First-principles data

α-cristobalite SiO$_2$(101) with a single-silanol density of 4.9 nm⁻², reaction O-SiH2(SiH3)* + NH3 → O-SiH2(NH2)* + SiH4 (co-reactant's ligand exchange; following O-H* + Si3H8 → O-SiH2(SiH3)* + SiH4; the grafted Si is bonded to one O of the surface), 1.63 nm² cell / r²SCAN+rVV10 / length of the new silicon–nitrogen bond in the reaction product 1.69 Å
(111) surface of silicon with every outermost atom terminated by a single bromine atom, etch step (*Si)3SiBr + NH3(g) → (*Si)3Si(NH2) + HBr(g) (NH3 replacing Br), 1.15 nm² cell / r²SCAN+rVV10 / length of the new silicon–nitrogen bond in the reaction product 1.71 Å